With r2SCAN+SOC, we obtain for the Ti3Pt3Ge2Si (100) surface (Imm2) (film thickness 4.2 Å) (remark: doubtful: it includes the strain energy of another functional's geometry) a surface energy σ of 2.04 J/m2.
Calculations on the TaCoNi (100) surface (I4mm) (film thickness 7.8 Å) with r²SCAN (remark: doubtful: it includes the strain energy of another functional's geometry) yield a surface energy σ of 2.97 J/m2.
Calculations on the Ag2ZnF5 (001) surface (Cmcm) (film thickness 5.3 Å) with r²SCAN yield a surface energy σ of 0.35 J/m2.
With r2SCAN+D3(BJ)-ATM+SOC, we obtain for the Mg2ZnS2Se (110) surface (Cmc21) (film thickness 12.0 Å) (remark: doubtful: it includes the strain energy of another functional's geometry) a surface energy σ of 0.60 J/m2.
Calculations on the Ir2Cu3 (10-11) surface (R-3m) (film thickness 9.2 Å) with PBEsol yield a surface energy σ of 2.50 J/m2.
With HSE06, we obtain for the Mg2Sc6N (111) surface (Fm-3m) (film thickness 10.4 Å) (remark: doubtful: it includes the strain energy of another functional's geometry) a surface energy σ of 1.27 J/m2.
Calculations on the RuIr3 (0001) surface (P63/mmc) (film thickness 10.9 Å) with r²SCAN yield a surface energy σ of 2.54 J/m2.
With r2SCAN+SOC, we obtain for the (001) surface of Mg4YAg (Pmma) (22.9 Å film) (remark: doubtful: it includes the strain energy of another functional's geometry) a surface energy σ of 1.01 J/m2.
With HSE06, we obtain for the Pb2Cd2SnSe5 (11-20) surface (R-3m) (film thickness 6.3 Å) (remark: doubtful: it includes the strain energy of another functional's geometry) a surface energy σ of 0.39 J/m2.
Calculations on the BaZn2Al (11-20) surface (R3m) (film thickness 4.3 Å) with rMS-RPBEl (remark: doubtful: it includes the strain energy of another functional's geometry) yield a surface energy σ of 0.62 J/m2.
Calculations on the Y2Sb (100) surface (I4/mmm) (film thickness 4.4 Å) with HSE06 (remark: doubtful: it includes the strain energy of another functional's geometry) yield a surface energy σ of 0.96 J/m2.
With PBEsol, we obtain for the (100) surface of RbNa2NiO2 (I4/mmm) (9.3 Å film) a surface energy σ of 0.41 J/m2.
With vdW-DF-cx, we obtain for the Sc2Te3 (11-20) surface (R-3) (film thickness 10.6 Å) (remark: doubtful: it includes the strain energy of another functional's geometry) a surface energy σ of 0.72 J/m2.
With r2SCAN+SOC, we obtain for the Mg5Rh6Bi (010) surface (Cmmm) (film thickness 19.8 Å) (remark: doubtful: it includes the strain energy of another functional's geometry) a surface energy σ of 1.79 J/m2.
With r²SCAN, we obtain for the (010) surface of Rb2Cu2ZrS4 (C2/m) (7.6 Å film) a surface energy σ of 0.49 J/m2.
With LDA, we obtain for the Ta2NiSi2 (100) surface (C2/m) (film thickness 8.3 Å) (remark: doubtful: it includes the strain energy of another functional's geometry) a surface energy σ of 3.20 J/m2.